{"compound": "strontium gallium arsenide (SrGa₂As₂)", "space_group": "R-3m", "method": "r2SCAN", "enthalpy of formation [eV atom⁻¹]": -0.8}
{"compound": "manganese sesquioxide", "space_group": "R-3", "system": "(0001) biaxial strain, ε = -2%", "method": "r2SCAN", "remark": "without LO-TO splitting", "top zone-centre optical mode [cm^-1]": 623}